Computed values

Task: estimate the GGA-PBEsol result for a neutral interstitial boron atom (Bᵢ) in cubic Mn₃AuN (manganese gold nitride) (space group No. 221) (supercell size: 35 atoms) (remark: not the ground state).
Answer: density of states within about 0.4 eV of the Fermi level 0.762 states/eV per atom, spin polarisation near the Fermi level -6.97 %, net spin moment of the cell 62.32 μB and largest spin moment on one atom 2.880 μB